tetragonal TiCoPd2 in P4/mmm, double counting: fixed, bands: r2scan, kelvin: 600; r2SCAN+DMFT at 600 K with a fixed double counting, paramagnetic; paramagnetic DMFT band gap 0.0 eV; largest screened local moment along one axis from paramagnetic DMFT 0.51 μ_B
tetragonal Ca4Nd4Cu3Al2O16 in I4/mmm; r2SCAN; bulk modulus B 159 GPa
Zn2TiMoN4 in R3m; r2SCAN; enthalpy of formation -0.70 eV per atom
tetragonal Cu2RuS3 in I4/mmm; r2SCAN+rVV10; density 6.15 g cm⁻³; energy relative to competing phases 332 meV/atom; energy of cohesion 4.18 eV per atom; DOS at E_F 0.68 per eV per atom